DFT results

Compound, Symmetry, Case, Functional, Remark, Energy barrier to migration with the cell volume changed hydrostatically by -1.5% [eV], Energy barrier to migration with the cell volume changed hydrostatically by +1.5% [eV], Diffusion barrier with -2% equibiaxial strain applied in the (001) plane (most favourable orientation) [eV], Lowest migration barrier over all orientations with uniaxial stress along [110] giving -1% strain [eV], Lowest migration barrier over all orientations with uniaxial stress along [110] giving +1% strain [eV]
cubic BAs, #216, "interstitial Sb (Sbᵢ) diffusion, path: the lowest for long-range travel, charge +1", DFT-r2SCAN, not checked against measurements, 3.206, 3.281, 3.416, 3.240, 3.198